## NbSi7C8 (space group P3m1)
LAK results
density of states within about 0.4 eV of the Fermi energy: 0.111 states/eV per atom

## Mo3ReS5Se3 (space group Cm)
PBE+D3(BJ) results
density of states within about 0.4 eV of the Fermi energy: 0.245 states/eV per atom

## RuCo3NiSi10 (space group Cm), +1% uniaxial strain along [010]
r2SCAN results
density of states within about 0.4 eV of the Fermi energy: 0.328 states/eV per atom
total energy per atom referenced to zero strain: 0.692 meV/atom
uniaxial tensile stress (negative in compression): 1.708 GPa

## tetragonal ZrNi4As2 (space group P42/mnm)
r2SCAN results
density of states within about 0.4 eV of the Fermi energy: 0.690 states/eV per atom

## monoclinic Mn4ZnO8 (space group C2/m), (001) plane strained biaxially by +2.4%
PBE results
density of states within about 0.4 eV of the Fermi energy: 0.317 states/eV per atom
near-EF spin polarization: 46.33 %
maximum spin magnetic moment on a single atom: 3.503 μB
mean biaxial stress (tension positive): 6.399 GPa

## trigonal W2Nb2Se7Te (space group P3m1)
PBE+D3(BJ) results
density of states within about 0.4 eV of the Fermi energy: 0.420 states/eV per atom

## trigonal PdNi6Cu2Sn3 (space group P-3m1), (0001) plane strained biaxially by -1.5%
PBEsol results
density of states within about 0.4 eV of the Fermi energy: 0.548 states/eV per atom
total energy per atom referenced to zero strain: 6.500 meV/atom
mean biaxial stress (tension positive): -5.436 GPa

## monoclinic Ba2Sr2Sn3Si5 (space group Cm), (001) plane strained biaxially by -2%
r2SCAN results
density of states within about 0.4 eV of the Fermi energy: 0.166 states/eV per atom
total energy per atom referenced to zero strain: 9.306 meV/atom
mean biaxial stress (tension positive): -2.513 GPa

## trigonal TaSi2CGe2 (space group P3m1)
TPSS results
density of states within about 0.4 eV of the Fermi energy: 0.379 states/eV per atom

## monoclinic Ag2CoSn (space group Pm), ISPIN = 1
WC results
density of states within about 0.4 eV of the Fermi energy: 0.762 states/eV per atom

## cubic Pa3Sb4 (space group I-43d), [110] axis strained uniaxially by +1%
PBEsol results
density of states within about 0.4 eV of the Fermi energy: 2.167 states/eV per atom
total energy per atom referenced to zero strain: 1.002 meV/atom
uniaxial tensile stress (negative in compression): 1.154 GPa

## trigonal SnSi5C3Ge3 (space group P3m1)
r²SCAN+rVV10 results
density of states within about 0.4 eV of the Fermi energy: 0.108 states/eV per atom

## monoclinic Si5C7 (space group Cm), biaxially strained by +1% in the (010) plane, cell otherwise fixed
r²SCAN+D3(BJ) results
density of states within about 0.4 eV of the Fermi energy: 0.089 states/eV per atom

## cubic CsOs2O6 (space group Fd-3m)
rev-vdW-DF2 results
density of states within about 0.4 eV of the Fermi energy: 0.604 states/eV per atom

## orthorhombic WMnZn (space group Ama2)
r2SCAN results
density of states within about 0.4 eV of the Fermi energy: 0.852 states/eV per atom

## monoclinic Hf2ZrTaSe8 (space group P2/m), +1% [010] uniaxial strain, lateral dimensions fixed
LDA results
remark: doubtful
density of states within about 0.4 eV of the Fermi energy: 0.280 states/eV per atom

## CoPtNi6Si4 (space group Pm), -0.8% uniaxial strain along [010]
vdW-DF-C09 results
density of states within about 0.4 eV of the Fermi energy: 0.428 states/eV per atom

## InCuO (space group P4222)
r2SCAN results
density of states within about 0.4 eV of the Fermi energy: 0.280 states/eV per atom

## tetragonal Sb2Sc5N7 (space group I-4m2)
PBEsol results
density of states within about 0.4 eV of the Fermi energy: 0.278 states/eV per atom

## tetragonal ScMn2AlC (space group P4/mmm), ISPIN = 1
WC results
density of states within about 0.4 eV of the Fermi energy: 1.011 states/eV per atom

## hexagonal MgCo6P4 (space group P-6m2), +2% [0001] uniaxial strain, lateral dimensions fixed
PBEsol results
density of states within about 0.4 eV of the Fermi energy: 0.587 states/eV per atom
total energy per atom referenced to zero strain: 4.428 meV/atom
uniaxial tensile stress (negative in compression): 6.298 GPa

## trigonal Cu3Se2Te (space group P3m1), (0001) plane strained biaxially by +2%
RPBE results
density of states within about 0.4 eV of the Fermi energy: 0.363 states/eV per atom

## Ta2W2Se5Te3 (space group P3m1)
LDA (VWN) results
density of states within about 0.4 eV of the Fermi energy: 0.401 states/eV per atom

## tetragonal EuSi3 (space group P4/mmm)
LDA results
density of states within about 0.4 eV of the Fermi energy: 0.416 states/eV per atom
maximum spin magnetic moment on a single atom: 6.837 μB